crystal & space group & system & functional & lattice parameter a [Å] & c [Å] & doped-site bond distance d_avg, averaged over the 6 nearest neighbours [Å] & relative change in mean atomic volume [%] \\
\hline
CaMgSc4O8 & #160 & substitutional Ag impurity at the Ca site, 1 in 4 & r²SCAN & 6.278 & 15.43 & 2.279 & -0.382 \\